With DFT-r2SCAN, we obtain for BaGa4O12Sb2 [I4/m] (remark: without LO-TO splitting) a highest zone-center phonon of 786 cm⁻¹.
With DFT-r2SCAN, we obtain for Gd2Mo3O12 [Pba2] (at 300 K) a frequency below which heat is carried in 100 nm grains (50%) of 31 cm-1 and a frequency below which heat is carried in 100 nm grains (90%) of 229 cm-1.
Calculations on Ga6LaPd [P4/mmm] with DFT-r2SCAN yield a superconducting temperature at other mu star (0.10) of 1.0 K and a superconducting temperature at other mu star (0.16) of 0.26 K.
With r2SCAN with spin–orbit coupling, we obtain for Bi4SnTe7 [P-3m1] (remark: The undoped crystal's own electrons and holes change the coefficient by 10 μV/K or more up to 10¹⁹ per cm³ at 300 K, up to 10²⁰ at 600 K and up to 10²⁰ at 900 K, and the second set's often at heavier doping and lower temperature too. Those values, of which some even have their sign reversed, hang on the gap, and on giving electrons and holes the same relaxation time. r2SCAN usually makes a gap too narrow. HSE06 gives these bands a gap of 0.06 eV) a undoped conductivity over relaxation time (a, 300 K) of 1.7 ×10¹⁸ per Ω m s, a undoped conductivity over relaxation time (a, 600 K) of 5.2 ×10¹⁸ per Ω m s and a undoped conductivity over relaxation time (a, 900 K) of 9.1 ×10¹⁸ per Ω m s.
With HSE06 with spin–orbit coupling, we obtain for BiCuS4Sn [Imma] a undoped Seebeck coefficient with scattering by density of states (300 K) of -489 μV/K, a undoped Seebeck coefficient with scattering by density of states (600 K) of -246 μV/K and a undoped Seebeck coefficient with scattering by density of states (900 K) of -167 μV/K.
With r2SCAN+rVV10, we obtain for CdSe [P63/m] an isochoric specific heat at 298 K of 0.252 J/(g K).
Calculations on AsCeORu [P4/nmm] with DFT-r2SCAN yield a volume of 17.2 Å³ per atom.
Calculations on Rh3Zr5 [P63/mcm] with DFT-r2SCAN yield a plasma energy of 2.8 eV, a root mean square Fermi speed of 0.27 ×10⁶ m/s, a states of both spins at Fermi level of 0.83 per eV per atom, an electron phonon coupling lambda of 1.24, a transport electron phonon coupling of 1.26 and a phonon energy below which half of the transport coupling lies of 7.5 meV.
Calculations on Cs2Mo3O12Se [P63] with DFT-r2SCAN yield a mean phonon frequency (Cs) of 54 cm-1, a mean phonon frequency (Mo) of 276 cm-1, a mean phonon frequency (Se) of 263 cm-1 and a mean phonon frequency (O) of 440 cm-1.
With HSE06 with spin–orbit coupling, we obtain for AlInSe2 [C2/c] a undoped conductivity over relaxation time (third, 300 K) of 2e-05 ×10¹⁸ per Ω m s, a undoped conductivity over relaxation time (third, 600 K) of 0.013 ×10¹⁸ per Ω m s and a undoped conductivity over relaxation time (third, 900 K) of 0.14 ×10¹⁸ per Ω m s.
Calculations on AsIn3Te4Zn [P1] with r2SCAN and r2SCAN+rVV10 (remark: signs depend on the cell's orientation) yield a Pockels coefficient (r53) of -4.46 pm/V, a Pockels coefficient (r31) of -4.29 pm/V, a Pockels coefficient (r62) of 3.76 pm/V, a Pockels coefficient (r21) of 3.60 pm/V, a Pockels coefficient (r63) of -3.14 pm/V and a Pockels coefficient (r41) of -2.97 pm/V.
With DFT-r2SCAN, we obtain for N5Si3Y [P212121] a vibrational free energy (50 K) of 102 meV/atom, a vibrational free energy (100 K) of 101 meV/atom, a vibrational free energy (200 K) of 96 meV/atom, a vibrational free energy (298 K) of 85 meV/atom, a vibrational free energy (600 K) of 24 meV/atom and a vibrational free energy (1000 K) of -107 meV/atom.
With DFT-r2SCAN, we obtain for B11Li6O22Rb5 [C2] a largest Pockels coefficient of 1.03 pm/V, a largest n3r of 3.74 pm/V and a largest n3r over the permittivity along the field of 0.57 pm/V.
Calculations on C15 Fe2Zr with DFT-r2SCAN yield a highest mode slope of 4.8 cm-1/GPa, a highest mode Gruneisen parameter of 1.95, a least Gruneisen parameter of modes from 50 cm-1 of 0.69 and a bulk modulus of 134 GPa. When it is measured, the bulk modulus is 148.2 GPa (C15, 0.9% porosity, ultrasonic velocities).
With PBEsol with spin–orbit coupling, we obtain for Au2Mg3Pt [P4/mmm] a plasma energy (a) of 7.4 eV and a plasma energy (c) of 6.6 eV.
With r2SCAN with spin–orbit coupling, we obtain for electrons in CaMg2N2 [P-3m1] a Seebeck coefficient at 900 K (doping 1e+18 per cm³) of -632 μV/K, a Seebeck coefficient at 900 K (doping 1e+19 per cm³) of -438 μV/K, a Seebeck coefficient at 900 K (doping 1e+20 per cm³) of -266 μV/K and a Seebeck coefficient at 900 K (doping 1e+21 per cm³) of -124 μV/K.